When Zr substituting for Ta in AgTaO₃ [R3̄c] (site fraction 1/8) is calculated with HSE06 (remark: doubtful), the net magnetic moment of the simulation cell (spin only) is 1 μB.

When Ga substituting for In (site 3 of 4) in In₂AlPSb₂ [P3m1] (site fraction 1/16) is calculated with r2SCAN, the unit-cell edge length a is 4.373 Å, the c-axis length is 21.55 Å, the ⟨d⟩ from the doped site to its 4 NNs is 2.643 Å and the volume change per atom is -0.873 %.

When Sr₃Cu₂O₅ [Immm] is calculated with r2SCAN, the formation energy per atom is -2.15 eV/atom.

We ran TM on ThCr2Si2-type NdCo₂P₂ (remark: doubtful: it includes the strain energy of another functional's geometry) and found that its formation energy per atom is -1.07 eV/atom.

When In substituting for Zn in AuCu₃Zn₄ [P4/mmm] (site fraction 1/16) is calculated with HISS (remark: doubtful: it relaxed to a cell whose proportions differ from the given one's by over 8%), the density of states N(E) averaged over approximately EF ± 0.4 eV is 0.196 states/eV per atom.

We ran r2SCAN on the neutral Ga vacancy in BaAu₃Ga₂ [P6/mmm] (36-atom supercell, referenced to the pure elements) and found that its formation energy E_f is 0.79 eV.

When a (110) slab of TaCo₈ [I4/mmm] (thickness t = 10.6 Å) is calculated with r2SCAN, the magnetization M is 1.41 μB per atom.

We ran r²SCAN+rVV10 on vanadium substituting for Ti in Fe₂TiO₅ [C2/c] (site fraction 1/4) and found that its net magnetic moment of the simulation cell (spin only) is 1 μB and its largest atomic spin magnetic moment is 3.835 μB.

When Cr₈Ru₅ [R3̄m] is calculated with SevenNet-l3i5 (machine-learned potential), the Voigt–Reuss–Hill shear modulus is 59.36 GPa, the modulus of elasticity (Hill average) is 163.8 GPa, the second-order elastic constant C11 is 312.5 GPa, the second-order elastic constant C12 is 188.5 GPa, the second-order elastic constant C13 is 171.7 GPa and the second-order elastic constant C33 is 359.9 GPa.

When neutral interstitial H in Pd₉Cu₂Zn [P4/mmm] (48-atom supercell, referenced to the pure elements) is calculated with HSE06 (remark: doubtful: it includes the strain energy of another functional's geometry), the formation energy E_f is -0.23 eV.

When a (100) slab of TiIr₂ [Cmmm] (thickness t = 3.8 Å) is calculated with r2SCAN, the work function φ is 4.70 eV.

When Al substituting for Sn (next to 3 Si and 1 Sn) in Sn₃Si₅ [P3m1] (16.7% Al-doped) is calculated with LDA, the density of states N(E) averaged over approximately EF ± 0.4 eV is 0.197 states/eV per atom.

When a (100) slab of Hg₂SnSiAs₄ [I4̄] (thickness t = 9.0 Å) is calculated with r2SCAN, the calculated minimum vertical band gap is 0.831 eV.

When Na substituting for Al in wurtzite AlN [P6₃mc] (site fraction 1/24) is calculated with HSE06 (remark: doubtful: it includes the strain energy of another functional's geometry), the substitutional energy is 8.20 eV.

We ran HSE06 on Cl substituting for Te in Rb₅NaO₂Te [P4/mmm] (site fraction 1/4) (remark: doubtful) and found that its calculated largest spacing between adjacent energy levels near the Fermi level is 1.035 eV and its net magnetic moment of the simulation cell (spin only) is 1 μB.

We ran r2SCAN on a (100) slab of BaZn₃Ga [I4mm] (thickness t = 4.5 Å) and found that its work function φ is 2.87 eV.